First-principles data

amorphous InGaZnO4, Ga atom (bonded to 4 O; 3.06 Å from the defect) at interstitial H (charge +1; as a hydroxyl; nearest metals Ga at 2.4 Å, Zn at 2.6 Å, Ga at 2.6 Å, Ga at 3.1 Å and Zn at 3.1 Å) by r²SCAN (remark: such values missed their lab check; a learned potential made the glass) -> ⁷¹Ga C_Q 16.6 MHz, quadrupolar asymmetry 0.78